Computed values

DFT (r2SCAN) run on Fe₂BiTiO₆ (space group No. 146) (remark: not the ground state; doubtful) finished: D(E) averaged from about 0.4 eV below to about 0.4 eV above E_F = 0.349 states/eV per atom, spin polarisation near the Fermi level = -99.99 %
r2SCAN+D3(BJ) run on TiS₃ (space group No. 11), nanosheet, 2 layers finished: ionisation energy = 5.58 eV
DFT (LDA) run on TaTiSi₄ (space group No. 11), (010) facet, 5.3 Å film finished: D(E) averaged from about 0.2 eV below to about 0.2 eV above E_F = 0.484 states/eV per atom
r2SCAN+rVV10 run on Ge4S2SeTe (space group Pm) finished: ΔE_f = -0.20 eV atom⁻¹
HSE06@PBE run on SiO₂, film with its surfaces parallel to the (100) planes, about 8 Å thick, with S for the outermost O finished: computed energy band gap = 1.69 eV
PBE+D3 run on CuSnO2 (space group P4mm), sheet, 1 layer (remark: doubtful) finished: D(E) averaged from about 0.2 eV below to about 0.2 eV above E_F = 0.256 states/eV per atom
DFT (r2SCAN) run on CaN₂ (space group No. 139) finished: D(E) averaged from about 0.2 eV below to about 0.2 eV above E_F = 0.437 states/eV per atom, ⟨v_F⟩ = 5.554 10⁵ m/s
HSEsol run on Sb4SSe2Te3 (space group Cm) (remark: doubtful: the step to a band edge, which was taken from another method's bands, may not hold here) finished: computed direct gap E_g,dir = 0.305 eV
PBE+D3(BJ) run on 3R-NbS₂ finished: D(E) averaged from about 0.2 eV below to about 0.2 eV above E_F = 0.858 states/eV per atom, ⟨v_F⟩ = 2.486 10⁵ m/s
DFT-PBEsol run on γ-CuCl finished: ΔE_f = -0.42 eV atom⁻¹ [experimental value: formation enthalpy -137 kJ/mol (298 K)]
PW91 run on Mo₂WTa (space group No. 225), (110) facet, 9.1 Å film (remark: doubtful: it includes the strain energy of another functional's geometry) finished: specific surface energy = 2.93 J m-2
SevenNet-0 (machine-learned potential) run on AgCuCl2 (space group P3m1), (11-20) surface, 5.9 Å film finished: specific surface energy = 0.03 J m-2
PET-OMat-S (machine-learned potential) run on NbZrN₂ (space group No. 187), (11-20) facet, 9.2 Å film finished: specific surface energy = 2.12 J m-2
DFT-PBE run on RuCuAl4 (space group P4/mmm) finished: single-crystal elastic constant C33 = 272.8 GPa, single-crystal elastic constant C44 = 42.64 GPa
PET-MAD-S 1.6+D3(BJ) (machine-learned potential) run on Si₂CN₄ (space group No. 41) finished: V/N = 13.0 Å3/atom
DFT (r2SCAN) run on ordered Ge₁.₅Si₁.₅N₄ (space group No. 146), neutral interstitial N, 28-atom cell finished: computed E_gap (HOMO-LUMO) = 1.163 eV
hybrid DFT (HSE06) run on AgLiNa₃Cl₃Br₂ (space group No. 44), (100) facet, 4.0 Å film finished: computed energy band gap = 4.35 eV
DFT (LDA) run on B₄N₂AsP (space group No. 1), C-for-N substitution (site 1 of 2), 12.5% C finished: D(E) averaged from about 0.4 eV below to about 0.4 eV above E_F = 0.095 states/eV per atom
DFT-PBE run on Pb₂W (space group No. 180), (0001) facet, 10.2 Å film finished: nearest-neighbor distance averaged over all atoms = 2.884 Å, slab thickness between the outermost nuclei = 8.222 Å, smallest interatomic separation = 2.729 Å
DFT-PBEsol run on monoclinic HfO₂, (010) facet, 7.7 Å film finished: ionisation energy = 3.72 eV
PBE+D3(BJ) run on BiSb₃Te₆, nanosheet finished: CBM depth below vacuum = 3.92 eV
DFT-PBEsol run on wurtzite MgTe, (11-20) facet, 20.5 Å film finished: specific surface energy = 0.34 J m-2
RPBE run on NiTiSi₂ (space group No. 31), (100) facet, 3.8 Å film finished: work function φ = 4.38 eV
DFT (LDA) run on PdCo₂ (space group No. 164), (11-20) facet, 3.9 Å film finished: work function φ = 4.58 eV